Simulation summary

We ran DFT-PBEsol on Ni3Al (space group Pm-3m) (L12 structure, in tension along [111], other stresses relaxed) (remark: past the first instability in PBEsol) and found that its transverse strain (along [1-10], at 27.5% tensile strain) is -2.9 % and its transverse strain (along [1-10], at 30% tensile strain) is -3.0 %.
When Ru (space group Fm-3m) (under a constant hydrostatic pressure of 4 GPa, in tension along [111], other stresses relaxed, stress and strain counted from the hydrostatic state) is calculated with DFT (r2SCAN) (remark: past the first instability in r2SCAN), the transverse strain (along [1-10], at 5% tensile strain) is -0.8 %, the transverse strain (along [1-10], at 7.5% tensile strain) is -1.1 %, the transverse strain (along [1-10], at 10% tensile strain) is -1.5 %, the transverse strain (along [1-10], at 12.5% tensile strain) is -1.8 %, the transverse strain (along [1-10], at 15% tensile strain) is -2.1 % and the transverse strain (along [1-10], at 17.5% tensile strain) is -2.4 %.
When Co (space group P6_3/mmc) (in tension along [2-1-10], other stresses relaxed) is calculated with DFT-PBEsol, the transverse strain (perpendicular to the load and to [0001], at 8.8% tensile strain) is -3.9 % and the transverse strain (perpendicular to the load and to [0001], at 10% tensile strain) is -4.6 %.
We ran DFT (r2SCAN) on NbN (space group Fm-3m) (in tension along [211], other stresses relaxed) (remark: in r2SCAN the structure is unstable, or nearly so, even before it's strained) and found that its transverse strain (along [01-1], at 1% tensile strain) is -0.3 %, its transverse strain (along [01-1], at 2.5% tensile strain) is -0.7 %, its transverse strain (along [01-1], at 5% tensile strain) is -1.4 %, its transverse strain (along [01-1], at 7.5% tensile strain) is -2.0 %, its transverse strain (along [01-1], at 10% tensile strain) is -2.5 % and its transverse strain (along [01-1], at 12.5% tensile strain) is -2.9 %.
When BAs (space group F-43m) (under a constant hydrostatic tension of 2 GPa, in tension along [100], other stresses relaxed, stress and strain counted from the hydrostatic state) is calculated with DFT (r2SCAN), the transverse strain (perpendicular to the load and to [010], at 30% tensile strain) is -0.4 %, the transverse strain (perpendicular to the load and to [010], at 32.5% tensile strain) is -0.4 %, the transverse strain (perpendicular to the load and to [010], at 35% tensile strain) is -0.3 % and the transverse strain (perpendicular to the load and to [010], at 37.5% tensile strain) is -0.4 %.
We ran DFT (r2SCAN) on Al3Sc (space group Pm-3m) (L12 structure, under a constant hydrostatic tension of 2 GPa, in tension along [111], other stresses relaxed, stress and strain counted from the hydrostatic state) and found that its transverse strain (perpendicular to the load and to [1-10], at 1% tensile strain) is -0.1 %, its transverse strain (perpendicular to the load and to [1-10], at 2.5% tensile strain) is -0.3 %, its transverse strain (perpendicular to the load and to [1-10], at 5% tensile strain) is -0.6 %, its transverse strain (perpendicular to the load and to [1-10], at 7.5% tensile strain) is -0.9 %, its transverse strain (perpendicular to the load and to [1-10], at 10% tensile strain) is -1.1 % and its transverse strain (perpendicular to the load and to [1-10], at 12.5% tensile strain) is -1.2 %.
We ran DFT (r2SCAN) on an ordered alloy with S on 1 of 16 Si sites in Si (space group Fd-3m) (neutral Si15S cell of symmetry R3m, in tension along [111], other stresses relaxed) (remark: the cell distorts with no load, and only one orientation of that was followed; a metastable form, as the cell has a lower one with no load) and found that its transverse strain (perpendicular to the load and to [1-10], at 15% tensile strain) is -2.0 %, its transverse strain (perpendicular to the load and to [1-10], at 16.5% tensile strain) is -2.0 %, its transverse strain (perpendicular to the load and to [1-10], at 17.5% tensile strain) is -2.1 %, its transverse strain (perpendicular to the load and to [1-10], at 18.8% tensile strain) is -2.0 % and its transverse strain (perpendicular to the load and to [1-10], at 20% tensile strain) is -2.0 %.
We ran DFT (r2SCAN) on an ordered alloy with Be on 1 of 16 W sites in W (space group Im-3m) (neutral W15Be cell of symmetry Pm-3m, in tension along [100], other stresses relaxed) and found that its transverse strain (along [010], at 1% tensile strain) is -0.3 %, its transverse strain (along [010], at 2.5% tensile strain) is -0.7 %, its transverse strain (along [010], at 5% tensile strain) is -1.4 %, its transverse strain (along [010], at 7.5% tensile strain) is -2.1 %, its transverse strain (along [010], at 10% tensile strain) is -2.9 % and its transverse strain (along [010], at 12.5% tensile strain) is -3.8 %.
We ran DFT-PBEsol on Fe (space group Im-3m) (in tension along [110], other stresses relaxed) (remark: past the first instability in PBEsol) and found that its transverse strain (perpendicular to the load and to [001], at 15% tensile strain) is -0.2 %, its transverse strain (perpendicular to the load and to [001], at 17.5% tensile strain) is 0.2 %, its transverse strain (perpendicular to the load and to [001], at 20% tensile strain) is 0.7 %, its transverse strain (perpendicular to the load and to [001], at 22.5% tensile strain) is 1.0 %, its transverse strain (perpendicular to the load and to [001], at 25% tensile strain) is 1.2 % and its transverse strain (perpendicular to the load and to [001], at 27.5% tensile strain) is 1.3 %.
When SnS2 (space group P-3m1) (1T polytype, in tension along [10-10], other stresses relaxed) is calculated with r2SCAN+rVV10, the transverse strain (perpendicular to the load and to [-12-10], at 1% tensile strain) is -0.3 %, the transverse strain (perpendicular to the load and to [-12-10], at 2.5% tensile strain) is -0.8 %, the transverse strain (perpendicular to the load and to [-12-10], at 5% tensile strain) is -1.9 %, the transverse strain (perpendicular to the load and to [-12-10], at 7.5% tensile strain) is -3.1 %, the transverse strain (perpendicular to the load and to [-12-10], at 10% tensile strain) is -4.2 % and the transverse strain (perpendicular to the load and to [-12-10], at 12.5% tensile strain) is -5.1 %.
We ran DFT (r2SCAN) on an ordered alloy with gallium at a site fraction x = 1/16 on the germanium sublattice of Ge (space group Fd-3m) (neutral Ge15Ga cell of symmetry R3m, in tension along [111], other stresses relaxed) and found that its transverse strain (perpendicular to the load and to [1-10], at 15% tensile strain) is -1.7 %, its transverse strain (perpendicular to the load and to [1-10], at 17.5% tensile strain) is -1.8 %, its transverse strain (perpendicular to the load and to [1-10], at 18.6% tensile strain) is -1.9 %, its transverse strain (perpendicular to the load and to [1-10], at 20% tensile strain) is -2.0 % and its transverse strain (perpendicular to the load and to [1-10], at 22.5% tensile strain) is -2.3 %.
We ran DFT (r2SCAN) on PtSi (space group Pnma) (MnP-type structure, axes b < a < c, in tension along [001], other stresses relaxed) (remark: in r2SCAN the structure is unstable, or nearly so, even before it's strained) and found that its transverse strain (perpendicular to the load and to [100], at 1% tensile strain) is -0.4 %, its transverse strain (perpendicular to the load and to [100], at 2.5% tensile strain) is -1.1 %, its transverse strain (perpendicular to the load and to [100], at 5% tensile strain) is -2.0 %, its transverse strain (perpendicular to the load and to [100], at 7.5% tensile strain) is -2.9 %, its transverse strain (perpendicular to the load and to [100], at 10% tensile strain) is -3.7 % and its transverse strain (perpendicular to the load and to [100], at 11.2% tensile strain) is -4.1 %.
We ran DFT (r2SCAN) on SiC (space group F-43m) (in tension along [210], other stresses relaxed) and found that its transverse strain (perpendicular to the load and to [001], at 30% tensile strain) is 1.5 %, its transverse strain (perpendicular to the load and to [001], at 32.5% tensile strain) is 1.6 % and its transverse strain (perpendicular to the load and to [001], at 35% tensile strain) is 1.7 %.
When Cu3Sn (space group Pmmn) (D0a structure, axes b < c < a, in tension along [100], other stresses relaxed) is calculated with DFT (r2SCAN), the transverse strain (along [010], at 10.6% tensile strain) is -2.4 %, the transverse strain (along [010], at 11.2% tensile strain) is -2.4 % and the transverse strain (along [010], at 12.5% tensile strain) is -2.3 %.
We ran DFT (r2SCAN) on SnO2 (space group P42/mnm) (rutile-type structure, in tension along [001], other stresses relaxed) (remark: past the first instability in r2SCAN) and found that its transverse strain (along [100], at 22.5% tensile strain) is -6.3 %, its transverse strain (along [100], at 25% tensile strain) is -6.7 %, its transverse strain (along [100], at 27.5% tensile strain) is -7.2 %, its transverse strain (along [100], at 30% tensile strain) is -7.6 %, its transverse strain (along [100], at 32.5% tensile strain) is -8.0 % and its transverse strain (along [100], at 35% tensile strain) is -8.3 %.